| Formula | System | Theory | Remark | Result |
|---|---|---|---|---|
| bare (100) facet of MgO | ligand transfer O* + MoF6 → O-MoF5* + F*, which hands F to a top Mg atom (originally bonded to 5 O), 1.41 nm² supercell | rev-vdW-DF2//r2SCAN+rVV10 | not checked against measurements; includes a rearrangement of the surface; its electronic state is in doubt; the path was followed in a higher electronic state | reaction energy with the separated reactants as the zero of energy -0.73 eV |
| amorphous SiO$_2$ surface with an OH density of 4.1 nm⁻² | reaction O-H* + O-Fe(C5H5)* → (O)2Fe* + CpH (later ligand exchange; following O-H* + FeCp2 → O-Fe(C5H5)* + CpH; the grafted Fe is bonded to one O and one OH of the surface), 1.45 nm² supercell | HSE06-D3(BJ)//r2SCAN+rVV10 | not checked against measurements; its electronic state is in doubt; one patch of a glass that a learned potential made | E$_{rxn}$ to the isolated products, best site sampled 0.96 eV |
| bare β-Si3N4(0001) | reaction SiH2(NEt2)2 → SiH2(NEt2)* + NEt2* (dissociative adsorption), cell area 1.50 nm² | HSE06-D3(BJ)//r2SCAN+rVV10 | not checked against measurements | ΔE$_{rxn}$ relative to the separated reactants, best site found -4.99 eV |
| the reaction SiH3Cl* → SiH2Cl* + H* on Ni/Si-terminated NiSi(111) precovered with 7.8 Ni per nm² | 1.16 nm² cell | optB88-vdW//rev-vdW-DF2 | not checked against measurements; an adsorbed state may be short-lived; it may split as it lands | reaction energy E$_{rxn}$, non-interacting separate adsorbates -0.97 eV |
| reaction Al(EtCp)Cl2* → AlCl2* + (EtCp)* on Al/Ru-terminated RuAl(110) | - | optB88-vdW//rev-vdW-DF2 | this method puts whole depositions too far uphill; an adsorbate's ring lies on the surface, and has nearly left its metal | reaction energy E$_{rxn}$, non-interacting separate adsorbates 0.10 eV |
| reaction Hf(CH3O)(MeCp)2(CH3)* + H* → Hf(MeCp)2(CH3)* + CH3OH* on Si-terminated HfSi(210) (axes b < c < a) | - | RPBE//rev-vdW-DF2 | this method puts whole depositions too far uphill | reaction energy E$_{rxn}$, non-interacting separate adsorbates 0.64 eV |
| Al(C$_2$H$_5$)$_2$Cl* dissociating to Al(C$_2$H$_5$)Cl* + C$_2$H$_5$* on Al/Cu-terminated η2 CuAl(001) in the b < c < a axis convention | - | optB88-vdW//rev-vdW-DF2 | this method puts whole depositions too far uphill | reaction energy E$_{rxn}$, non-interacting separate adsorbates -0.26 eV |
| otherwise bare AlAs(110) surface | reaction CH3* + H* → CH4(g) (recombinative desorption) at two bonded surface atoms (Al-CH3 and As-H), cell area 1.36 nm² | RPBE//r2SCAN+rVV10 | not checked against measurements | reaction energy to the separated products -0.43 eV; reaction energy with the products still adsorbed -0.28 eV; volatile by-product desorption energy -0.14 eV |